First-principles data

Within PET-OMAD-S (machine-learned potential), orthorhombic HfY2O5 (001) in Cmcm (16.1 Å film) is found to have a surface energy of 1.38 J/m2.
Within r2SCAN+D3(BJ), monoclinic ZnMg3O4 (010) in Cm (8.2 Å film) is found to have an electron affinity of 2.62 eV.
Within RS-DDH, Sn incorporated on the Ga sublattice (site 2 of 2) in tetragonal Ga3BP4 in P-4m2 (1 in 12) is found to have a computed gap between filled and empty levels of 0.000 eV.
S incorporated on the P sublattice (site 1 of 3) in orthorhombic RhIr3Ca2P4 in C222 (1 in 12) was studied in LDA, where its density of states within about 0.4 eV of the Fermi level equals 0.455 states/eV per atom.
LaYCd6 in P4/mmm was studied in GAM, where its density of states within about 0.4 eV of the Fermi level equals 0.691 states/eV per atom.
Within HSE06+D3(BJ), a sheet of orthorhombic VSe5 in Cmcm (2 layers) is found to have a computed band gap of 0.00 eV.
Within r²SCAN, cubic IrRuZrSc in F-43m is found to have a volume of 17.0 Å³/atom.
tetragonal Fe2VSc (110) in P4/mmm (10.3 Å film) was studied in LDA (remark: doubtful: it includes the strain energy of another functional's geometry), where its surface energy equals 2.41 J/m2.
Within LDA, Cd incorporated on the In sublattice (site 2 of 2) in rhombohedral In2ScKBr6 in R3 (1 in 6) (remark: doubtful: it includes the strain energy of another functional's geometry) is found to have a substitution energy of 0.95 eV.
rhombohedral Al3Cu2Ag3 (11-20) in R3m (4.2 Å film) was studied in HSE12s, where its computed band gap equals 0.00 eV.
Within PBEsol, K incorporated on the Ti sublattice in L10 titanium aluminide (1 in 16) is found to have a substitution energy of 4.31 eV.
A neutral Al vacancy (site 1 of 2) in tetragonal Al4InY5 in P4/mmm (40-atom cell, from the pure elements) was studied in PBEsol, where its defect formation energy equals 1.22 eV.
Within PET-MAD-S 1.6 (machine-learned potential), Cd3Zn2Te5 in I-4m2 is found to have a bulk modulus of 41 GPa.
Within PBEsol, trigonal Ni2CoFe (10-10) in P-3m1 (8.5 Å film) is found to have a surface energy of 2.51 J/m2.
tetragonal Al4AgCuNi6 in I4/mmm was studied in PBEsol+DMFT, where its largest lasting moment of a d shell in the paramagnet equals 0.069 μB, its largest instantaneous moment of a d shell equals 0.951 μB and its mass enhancement of the quasiparticles equals 1.251.
Within r²SCAN, NbAu2 in Cmcm is found to have a lattice constant a of 8.587 Å, a lattice constant b of 5.028 Å, a lattice constant c of 4.822 Å, a density of 15.53 g/cm³, a mean distance to the nearest neighbour of 2.849 Å and a shortest distance between two atoms of 2.845 Å.
Within MACE-MPA-0 (machine-learned potential), P incorporated on the Te sublattice in A15 Nb3Te (1 in 8) is found to have a substitution energy of -0.61 eV.
Cd substituting for Zn (site 1 of 2) in Sr2Zn2As3 in C2/m (1 in 12) was studied in r2SCANh, where its computed widest gap near the Fermi level equals 0.799 eV and its computed gap between filled and empty levels equals 0.799 eV.
A neutral Co-on-Ni antisite defect (next to 8 Al, 2 Co and 4 Rh) in triclinic Al7Ni3CoRh3 in P1 (28-atom cell) was studied in optB88-vdW, where its density of states within about 0.4 eV of the Fermi level equals 0.477 states/eV per atom.
Within HSE06, trigonal ZnIrLa in P31m is found to have a density of states within about 0.4 eV of the Fermi level of 0.384 states/eV per atom.
Ti incorporated on the Nb sublattice (site 1 of 2) in orthorhombic Nb3HfC4 in Cmmm (1 in 12) was studied in HSE06, where its density of states within about 0.4 eV of the Fermi level equals 0.264 states/eV per atom.
Within HSE12s, orthorhombic Cd3Ir4Si in Fmmm is found to have a density of states within about 0.4 eV of the Fermi level of 0.258 states/eV per atom.
A neutral H interstitial defect in tetragonal AuPtK5O2 in P4/mmm (36-atom cell) was studied in HSE06, where its computed widest gap near the Fermi level equals 0.365 eV, its computed gap between filled and empty levels equals 0.000 eV, its net spin moment of the cell equals 1 μB and its largest spin moment on one atom equals 0.132 μB.
tetragonal AgAuCa6 in I4/mmm was studied in r2SCAN+SOC, where its density of states within about 0.4 eV of the Fermi level equals 0.827 states/eV per atom.